Computed values

compound, method, remark, energy of reaction with all species adsorbed separately [eV]
Ru(10-15): cyclo[C(CH2CH3)CH2CH2CH2CH2]* → cyclo[C(CH2CH3)CH2CH2CH2CH]* + H*, rev-vdW-DF2, not checked against measurements, -0.78